[PBE0@PBE] Ba₃SO₆, atomically thin sheet: electron affinity = 0.80 eV
[r²SCAN] WSe₂, atomically thin sheet: electron affinity = 3.69 eV
[GGA-PBEsol] Sn₄N₄Cl₃Br, atomically thin sheet, on the lattice of Ti4N4Cl3Br (remark: doubtful): electron affinity = 4.31 eV
[GGA-PBE] GeO, atomically thin sheet: electron affinity = 3.31 eV
[HSEsol] SnSSe, sheet (remark: doubtful): electron affinity = 5.24 eV
[r2SCAN+D4] GaIn₄AlSe₆, atomically thin sheet (remark: doubtful): electron affinity = 4.18 eV
[WC] BiSb₅Te₉, atomically thin sheet: electron affinity = 4.29 eV
[GGA-PBEsol] MoWO₆, atomically thin sheet, -1.2% uniaxial strain along a shortest lattice vector (remark: doubtful): electron affinity = 6.87 eV
[revPBE+D3(BJ)] Bi₂Se₃, atomically thin sheet: electron affinity = 4.79 eV
[revPBE] MoTe₂, atomically thin sheet: electron affinity = 3.74 eV
[HSE06@PBE] CdF2, sheet: electron affinity = 4.47 eV
[LDA] CdI₂, atomically thin sheet, +0.8% biaxial strain in its plane: electron affinity = 4.09 eV
[PBE+U] CoCl₂, atomically thin sheet, +2% uniaxial strain in its plane, at right angles to a shortest lattice vector: electron affinity = 4.82 eV
[HSE06@PBE] MoWS₄, atomically thin sheet: electron affinity = 3.73 eV
[rev-vdW-DF2] GaS, atomically thin sheet, +3% biaxial strain in its plane (remark: doubtful: the cell isn't fully relaxed): electron affinity = 4.51 eV
[GGA-PBE] Hf2ZrS5Se, sheet: electron affinity = 5.13 eV
[r²SCAN] Mo₂S₃Se, atomically thin sheet, -1.5% uniaxial strain along a shortest lattice vector (remark: doubtful): electron affinity = 4.00 eV
[HSE03] Bi₂SSeTe, atomically thin sheet (remark: doubtful): electron affinity = 5.04 eV
[optB88-vdW] MoWTe₄, atomically thin sheet: electron affinity = 3.90 eV
[GGA-PBEsol] Sn₃Ge₅S₃Se₅, atomically thin sheet (remark: doubtful): electron affinity = 4.05 eV
[HSE06@PBE] SnBe₂Se₆O, atomically thin sheet: electron affinity = 4.25 eV
[SCAN] MoSSe, atomically thin sheet: electron affinity = 4.18 eV
[HSEsol] BiNaCl₄, atomically thin sheet: electron affinity = 4.52 eV
[revPBE] SbOBr, atomically thin sheet: electron affinity = 4.71 eV
[GGA-PBE] As₂Te₃, atomically thin sheet, +0.75% uniaxial strain along a shortest lattice vector: electron affinity = 4.03 eV
[PBE+D3(BJ)] As₂S₃, atomically thin sheet: electron affinity = 3.43 eV
[LDA] GeBiSbTe₄, atomically thin sheet, -2% uniaxial strain in its plane, at right angles to a shortest lattice vector (remark: doubtful): electron affinity = 5.10 eV
[HSE06@PBE] HfSSe, atomically thin sheet: electron affinity = 4.66 eV
[SCAN] MoW₂Se₆, atomically thin sheet: electron affinity = 3.63 eV
[GGA-PBE] Pb2SSe, sheet (remark: doubtful): electron affinity = 2.90 eV
[HSEsol] GeSe, atomically thin sheet, +1.5% biaxial strain in its plane: electron affinity = 3.41 eV
[GGA-PBE] WMoS2Se2, sheet (remark: doubtful): electron affinity = 3.70 eV